formula & case & theory & remark & common logarithm of an upper bound to k in s⁻¹ at 300 °C, N2 bath gas at 100 Pa \\
\hline
gas-phase reaction Rh(hfac)(CO)2 → Rh(CO)2 + hfac & hfac: hexafluoroacetylacetonate & a collision-limit estimate on ωB97M-V//PBE0-D3(BJ) with Lindemann falloff & not checked against measurements & -17.0 \\
gas-phase reaction cyclo[C(CH3)(SiI3)CHCHCHCH] → cyclo[C(CH3)(SiI2)CHCHCHCH] + I & - & a collision-limit estimate on ωB97M-V//PBE0-D3(BJ) with Lindemann falloff & not checked against measurements & -8.7 \\
gas-phase reaction CH3CHNCH3 → CH3CHNCH2 + H & - & a collision-limit estimate on ωB97M-V//PBE0-D3(BJ) with Lindemann falloff & not checked against measurements & -16.7 \\
gas-phase reaction TiCl4 → TiCl3 + Cl & - & a collision-limit estimate on PBE0-D3(BJ) with Lindemann falloff & not checked against measurements & -17.2 \\
gas-phase reaction Rh(EtCp)(cod) → Rh(cyclo[C(CH2)CHCHCHCH])(cod) + CH3 & cod: 1,5-cyclooctadiene & a collision-limit estimate on ωB97M(2)//PBE0-D3(BJ) with Lindemann falloff & not checked against measurements & -11.7 \\
gas-phase reaction MoI4 → MoI3 + I & - & a collision-limit estimate on ωB97M(2)//PBE0-D3(BJ) with Lindemann falloff & not checked against measurements & -5.9 \\
the gas-phase reaction NbH3Cp2 → NbH3Cp + Cp & - & a collision-limit estimate on r2SCAN-D4//PBE0-D3(BJ) with Lindemann falloff & not checked against measurements & -18.7 \\
gas-phase reaction RuO2 → RuO + O & - & a collision-limit estimate on r2SCAN-D4//PBE0-D3(BJ) with Lindemann falloff & not checked against measurements; the program warned about an electronic state; spin-orbit coupling is treated only roughly; the products need a change of spin & -37.1 \\
gas-phase reaction AlH2(Me-amd) → AlH + HMe-amd & HMe-amd: N,N'-dimethylacetamidine, Me-amd: N,N'-dimethylacetamidinate & transition-state theory on CCSD(T)//PBE0-D3(BJ) with Lindemann falloff & the same calculation in ωB97M-V missed its lab check on main-group rates; the saddle lies below the separated products; a bond opens before this saddle, over an unknown barrier & -11.2 \\
gas-phase reaction HF → F + H & - & a collision-limit estimate on ωB97M-V//PBE0-D3(BJ) with Lindemann falloff & not checked against measurements & -43.9 \\
the gas-phase reaction Ru(EtCp)(dmpd) → Ru(cyclo[C(CH2)CHCHCHCH])(dmpd) + CH3 & dmpd: 2,4-dimethylpentadienyl & a collision-limit estimate on ωB97M(2)//PBE0-D3(BJ) with Lindemann falloff & not checked against measurements & -12.1 \\
the gas-phase reaction TaI4 → TaI3 + I & - & a collision-limit estimate on ωB97M(2)//PBE0-D3(BJ) with Lindemann falloff & not checked against measurements & -11.8 \\
gas-phase reaction Al(C2H5)2(CH3O) → Al(C2H5)(CH3O) + C2H5 & - & a collision-limit estimate on CCSD(T)//PBE0-D3(BJ) with Lindemann falloff & not checked against measurements & -9.1 \\
gas-phase reaction AlH2(CH2CHCH2) → AlH(CH2CHCH2) + H & - & a collision-limit estimate on PBE0-D3(BJ) with Lindemann falloff & not checked against measurements & -12.8 \\
gas-phase reaction AlHCl2 → AlCl2 + H & - & a collision-limit estimate on ωB97M-V//PBE0-D3(BJ) with Lindemann falloff & not checked against measurements & -19.6 \\
gas-phase reaction RuH2(PF3)4 → Ru(PF3)4 + H2 & - & a collision-limit estimate on CCSD(T)//PBE0-D3(BJ) with Lindemann falloff & not checked against measurements & 1.6 \\
gas-phase reaction Al(C2H5)2(CH3) → Al(C2H5)2 + CH3 & - & a collision-limit estimate on r2SCAN-D4//PBE0-D3(BJ) with Lindemann falloff & not checked against measurements & -11.4 \\
the gas-phase reaction Al(CH3CH(CH3)O)(CH3)2 → Al(CH3)2 + CH3CH(CH3)O & - & a collision-limit estimate on PBE0-D3(BJ) with Lindemann falloff & not checked against measurements & -23.2 \\
the gas-phase reaction CF3CHO → CF3 + HCO & - & a collision-limit estimate on ωB97M-V//PBE0-D3(BJ) with Lindemann falloff & not checked against measurements & -13.9 \\
the gas-phase reaction Al(CH2CHCH2)(C2H5)2 → AlH(CH2CHCH2)(C2H5) + C2H4 & - & transition-state theory on r2SCAN-D4//PBE0-D3(BJ) with Lindemann falloff & the same calculation in ωB97M-V missed its lab check on main-group rates; a bond opens before this saddle, over an unknown barrier & 1.1 \\
gas-phase reaction Al(N(CH3)2)(CH3)2 → Al(CH3N)(CH3)2 + CH3 & - & a collision-limit estimate on PBE0-D3(BJ) with Lindemann falloff & not checked against measurements & -12.5 \\
gas-phase reaction MoO2Br → MoO2 + Br & - & a collision-limit estimate on r2SCAN-D4//PBE0-D3(BJ) with Lindemann falloff & not checked against measurements & -22.4 \\
gas-phase reaction HfBr3 → HfBr2 + Br & - & a collision-limit estimate on ωB97M-V//PBE0-D3(BJ) with Lindemann falloff & not checked against measurements; spin-contaminated & -23.4 \\
gas-phase reaction SiH2I2 → SiHI2 + H & - & a collision-limit estimate on CCSD(T)//PBE0-D3(BJ) with Lindemann falloff & not checked against measurements & -18.2 \\
the gas-phase reaction Al(N(CH3)2)2(CH3O) → Al(N(CH3)2)(CH3O) + N(CH3)2 & - & a collision-limit estimate on PBE0-D3(BJ) with Lindemann falloff & not checked against measurements & -12.7 \\
gas-phase reaction Ru(CH2CHCH2)2(cod) → Ru(CH2CHCH2)(cod) + CH2CHCH2 & cod: 1,5-cyclooctadiene & a collision-limit estimate on ωB97M(2)//PBE0-D3(BJ) with Lindemann falloff & not checked against measurements; far from the other functionals & -5.2 \\
gas-phase reaction Ru(CH3)Cp(CO)2 → RuCp(CO)2 + CH3 & - & a collision-limit estimate on r2SCAN-D4//PBE0-D3(BJ) with Lindemann falloff & not checked against measurements & -1.0 \\
gas-phase reaction Ru(PhEt)(chd) → Ru(PhEt) + chd & PhEt: ethylbenzene, chd: 1,3-cyclohexadiene & a collision-limit estimate on r2SCAN-D4//PBE0-D3(BJ) with Lindemann falloff & not checked against measurements; the products need a change of spin & -11.8 \\
gas-phase reaction Al(iPr-amd)Cl2 → Al(CH3)Cl2 + CH3CH(CH3)NCNCH(CH3)CH3 & iPr-amd: N,N'-diisopropylacetamidinate & transition-state theory on ωB97M(2)//PBE0-D3(BJ) with Lindemann falloff & the same calculation in ωB97M-V missed its lab check on main-group rates; the saddle lies below the separated products; a bond opens before this saddle, over an unknown barrier & -9.9 \\
the gas-phase reaction Ir(acac)(cod) → Ir(acac) + cod & acac: acetylacetonate, cod: 1,5-cyclooctadiene & a collision-limit estimate on r2SCAN-D4//PBE0-D3(BJ) with Lindemann falloff & not checked against measurements & -24.2 \\
gas-phase reaction Hdmap → CH3N(CH2)CH3 + CH3CHOH & Hdmap: 1-dimethylamino-2-propanol & a collision-limit estimate on ωB97M(2)//PBE0-D3(BJ) with Lindemann falloff & not checked against measurements & -9.8 \\
the gas-phase reaction Al(CH3CH(CH2)CH3)2(CH3) → Al(CH3CH(CH2)CH3)(CH3CHCH2)(CH3) + CH3 & - & a collision-limit estimate on r2SCAN-D4//PBE0-D3(BJ) with Lindemann falloff & not checked against measurements & -6.4 \\